compound, symmetry, case, theory, remark, result
TiWO5, I4mm, -, PBEsol, -, ΔE_f -2.40 eV atom⁻¹
Mg2SnSiAs4, I-4, -, PBEsol, -, electron effective mass m* 0.09 mₑ
TaWS4, P-6m2, -, PBE+D3(BJ), -, volume 18.1 Å^3/atom
MgCaCl4, P2/m, -, LDA, doubtful: it includes the strain energy of another functional's geometry, ΔE_f -2.33 eV atom⁻¹
Al4SeS3, P-3m1, "P-3m1 ordering, 17% unlike pairs", RPBE+D3, -, reciprocal of the direction-averaged inverse hole effective mass 0.647 mₑ; energy relative to the P3m1 ordering 0.005 meV/atom
low quartz (SiO2), -, "(11-20) biaxial strain, ε = -1.5%", PBEsol, -, E(ε) − E(0) 1.932 meV/atom; average in-plane stress (tensile positive) -1.426 GPa
CoRh2CuAl8, Cmmm, "(100) biaxial strain, ε = -3%", PBE, doubtful, E(ε) − E(0) 21.75 meV/atom
In3AlO6, R3, -, SevenNet-l3i5+D3(BJ) (machine-learned potential), without LO-TO splitting, highest Γ-point phonon frequency 632 cm⁻¹
Pt2GeSi, P2_1/m, "(010) biaxial strain, ε = +1.5%", PBE, -, density of electronic states g(E) within roughly 0.2 eV on either side of the Fermi level 0.281 states/eV per atom; E(ε) − E(0) 4.446 meV/atom; average in-plane stress (tensile positive) 2.784 GPa
VNbO4, Cmmm, 8 GPa, PET-OMat-S (machine-learned potential), -, volume 11.2 Å^3/atom
Co2Pd2GeSi3, Pm, -, MACE-MPA-0 (machine-learned potential), -, Voigt–Reuss–Hill shear modulus 63.51 GPa; polycrystalline Young's modulus (Hill) 167.5 GPa
AuSbS2, C2/m, at 1 GPa, PBE, -, maximum first-shell bond length around gold 2.585 Å; change in cell volume -2.272 %
B2NP, R3m, -, RPBE, -, computed E_g (direct) 1.359 eV
LaScNb2O8, C2, -, PBEsol, doubtful: it includes the strain energy of another functional's geometry, ΔE_f -3.11 eV atom⁻¹
CsLuS2, P6_3/mmc, -, HSE06, -, computed bandgap 3.06 eV
beta-LiAlO2, -, in the LiGaO2 lattice, r2SCAN0, -, computed E_g (direct) 7.772 eV
Ba2LaNbO6, C2/m, -, SevenNet-0+D3(BJ) (machine-learned potential), -, Voigt–Reuss–Hill shear modulus 38.99 GPa; polycrystalline Young's modulus (Hill) 105.5 GPa; polycrystalline Poisson's ratio ν (Hill average) 0.353; longitudinal sound velocity v_l (polycrystalline) 5.305 km/s; transverse sound velocity v_t of the polycrystalline aggregate 2.525 km/s; elastic Debye temperature θ_D 333.1 K
Sn2ZrTiO6, P4/mmm, -, r²SCAN, -, computed bandgap 1.41 eV
NaSnP, P6_3mc, "(10-10) biaxial strain, ε = +3%", PBE, doubtful, reciprocal of the direction-averaged inverse hole effective mass 0.482 mₑ
AlMn, P4/mmm, -, PBEsol, not the ground state, computed bandgap 0.00 eV
CdMnZnS3, Imm2, -, PBEsol, -, electron effective mass m* 0.32 mₑ
NiFeCr4S8, F-43m, -, PBE, not the ground state; doubtful, volume 17.2 Å^3/atom
MgPb2Hg3S6, P4/mmm, -, PBE, -, ΔE_f -0.34 eV atom⁻¹
Ni4AuCuSn2, R-3m, -, PET-OMat-S (machine-learned potential), -, lowest Γ-point phonon frequency excluding acoustic modes (imaginary reported as negative) 67.11 cm⁻¹